Within r2SCAN+rVV10, the band of the skeletal bend at CH bonded to two C and Ru (mixed with the bend of CH bonded to two C and Ru; skeletal bend at Ru bonded to five C and two O; the higher in wavenumber of 2 such; one mode per cell) at the reacting site before the step O-Ru(C5H5)* + HCOOH → O-Ru(O2CH)* + CpH (earlier: RuCp2 binds at O-H and loses Cp as CpH) on low-cristobalite SiO2(101) (single-silanol coverage: 4.9 nm⁻²) (cell covering 1.6 square nanometres) is found to have a relative weight of the specified vibration in the band of 50 %.
A Ga atom (neighbours O at 1.87, 1.96, 1.97 and 2.00 Å; H at 1.70 Å; nearest metal Ga at 3.04 Å; 1.7 Å from the defect) at an O vacancy holding one H (charge -1; as H on metal; the missing O was bonded to 3 In and 1 Ga; nearest metals Ga at 1.8 Å, In at 2.2 Å, In at 2.4 Å, In at 2.7 Å and Ga at 2.8 Å) in indium gallium oxide (amorphous, 1 In per 2 Ga) was studied in r2SCAN ΔSCF (remark: not checked against measurements; a learned potential made the glass; metals trap two of the electrons, and in HSE06 such forms are almost never as stable as charge +1; includes a lasting rearrangement of the glass; without the cell's charged background, about 0.2 eV higher per unit of positive charge), where its Ga 2p core-level binding energy shift relative to the Ga average in the defect-free film equals 0.33 eV.
An O atom (bonded to 3 In and 2 Zn; to 2 In and 2 Zn without the defect; 2.57 Å from the defect) at an O vacancy holding one H (charge -1; as H on metal; the missing O was bonded to 1 In and 2 Zn; nearest metals Zn at 1.6 Å, Zn at 1.8 Å, In at 1.8 Å, Zn at 2.8 Å and In at 2.9 Å) in amorphous 1:1:4 indium-gallium-zinc oxide was studied in r²SCAN (remark: not checked against measurements; a learned potential made the glass; metals trap two of the electrons, and in HSE06 such forms are almost never as stable as charge +1; without the cell's charged background, about 0.2 eV higher per unit of positive charge; with the core hole its sign may differ), where its initial-state contribution to the O 1s binding energy shift from the average over O atoms in the defect-free film equals -0.27 eV and its initial-state chemical shift of the O 1s XPS binding energy from the same atom's defect-free value equals -0.36 eV.
Within r2SCAN on HSE06 geometries, Al on Si's site next to Y on Zr's site in ZrSiO4 (I41/amd) (charge -1, spin 1/2, about Cs symmetry, nucleus: O with 1 Al at 1.80 Å, 1 Zr at 2.28 Å and 1 Y at 2.30 Å, with the most spin) is found to have an eQV_zz/h at the ¹⁷O nucleus of -13.0 MHz and a net spin within the atom's Voronoi cell of 0.749 electrons.
Within r²SCAN, an O atom (bonded to 2 Ga and 1 Zn; 3.14 Å from the defect) at an O vacancy (charge +2; the missing O was bonded to 1 Ga and 3 Zn; nearest metals Ga at 2.0 Å, Zn at 2.1 Å, Zn at 2.6 Å, Zn at 2.7 Å and Ga at 3.2 Å) in gallium zinc oxide (amorphous, 1 Ga per 5 Zn) (remark: not checked against measurements; a learned potential made the glass; without the cell's charged background, about 0.2 eV higher per unit of positive charge; with the core hole its sign may differ) is found to have an initial-state contribution to the O 1s binding energy shift from the average over O atoms in the defect-free film of 0.59 eV and an initial-state chemical shift of the O 1s XPS binding energy from the same atom's defect-free value of 0.46 eV.
The etch step *Ga + *NH2 + HBr(g) → *Ga-Br + NH3(g) (HBr turning NH2 into NH3) on GaN(0001), with NH2 on three in four of the top Ga atoms and NH3 on the rest (1.05 nm² cell) was studied in RPBE//r2SCAN+rVV10 (remark: not checked against measurements; a higher saddle may lie on the way; the polar slab has an unscreened field; the saddle covers only a later part of the step; the saddle covers only part of the step; the saddle may be that of another motion), where its Ea,rev (from the adsorbed products) equals 0.88 eV.
Within HSE06, the Zr–O complex (Zr_La–O_i) in hexagonal La2O3 (most favourable atomic arrangement for each defect charge) (remark: not checked against measurements) is found to have a change in charged-state formation energy at EF = VBM, q = -1, hydrostatic ΔV/V = -1.5% of 84 meV, a change in charged-state formation energy at EF = VBM, q = -1, hydrostatic ΔV/V = +1.5% of -84 meV, a formation energy at -2% (001) biaxial strain relative to the unstrained crystal, charge state -1, Fermi level at the valence band maximum of -204 meV, a formation energy at +2% (001) biaxial strain relative to the unstrained crystal, charge state -1, Fermi level at the valence band maximum of 45 meV, a strain-induced shift in formation energy for the lowest-energy defect orientation, uniaxial stress along [100], -1% strain, q = -1, EF = E_VBM of -54 meV and a strain-induced shift in formation energy for the lowest-energy defect orientation, uniaxial stress along [100], +1% strain, q = -1, EF = E_VBM of -9 meV.
Within HISS, interstitial O near the interface of SiO2 on the polar faces of Al0.25Ga0.75N (2.4 Å into the Al0.25Ga0.75N from interface 2, the N face, (000-1), of Al0.25Ga0.75N against SiO2, bonded to 2 Al + 2 Ga at charge +2, bonded to 2 Al + 1 Ga at charge -2) (remark: one site in one model; includes a wider rearrangement of the stack; the defect moves or rebonds away from this site; the same calculation in HSE06 missed its lab check) is found to have a thermodynamic charge transition level ε(+2/0) referenced to the Al0.25Ga0.75N valence band maximum of 1.96 eV.
solid Pt(C8H8NO)2 (C8H8NO has SMILES CC([O-])=Cc1ccccn1) (hypothetical P21/c molecular crystal with 2 formula units in the primitive cell, packing taken from the Pd analog) was studied in rev-vdW-DF2, where its density ρ equals 2.246 g/cc, its unique-axis length equals 5.978 angstrom and its lowest optical phonon frequency ω_opt(Γ) equals 27 1/cm.
The etch step (*N)2(*NH)SiCl + HCl(g) + H2O(g) → (*N)(*NH)SiCl2 + *NH + H2O(g) (HCl breaking the Si-N back bond (to *N), with H2O as the proton's relay) on β-Si3N4(0001) with a mixed termination of 6.0 NH2 nm⁻² and 6.0 NH nm⁻² (computational cell spanning 1.50 nm² in the surface plane) was studied in rev-vdW-DF2//r2SCAN+rVV10 (remark: r2SCAN+rVV10 missed its lab check on barriers; a higher saddle may lie on the way; a proton is already shared or passed in the adsorbed state), where its E(TS) − E(adsorbed reactants) equals 3.04 eV.
Ce-doped polar orthorhombic ZrO2 (Pca2₁) with Ce on 12.5% of cation sites (biaxially strained (-2%) (001) film, single Zr28Ce4O64 SQS, coherent polarization reversal by exchange of the polar and nonpolar spacer layers) was studied in r2SCAN+rVV10, where its transition-state volume per cation equals 33.94 Å^3 and its calculated electronic band gap (at the transition state) equals 2.5 eV.
Within r2SCAN + harmonic transition-state theory, a near-interface Al-O bond (regular, non-defective) in the Al2O3/GaAs(001) stack with the As-terminated substrate (2.7 Å into the amorphous Al2O3 from interface 1, the upper As-terminated (001) face of GaAs against Al2O3, total charge 0, reaction: Al-O + H2 → Al-H + H-O) (remark: one path at one site in one model; the bonds that change differ from those named; only H's modes are counted; no tunnelling; not checked against measurements) is found to have a ratio of forward rate constants for H and D, kf(H)/kf(D), at 125 °C of 2.0, a ratio of forward rate constants for H and D, kf(H)/kf(D), at 400 °C of 2.0, a reverse H/D kinetic isotope effect at 125 °C of 3.8 and a reverse H/D kinetic isotope effect at 400 °C of 2.4.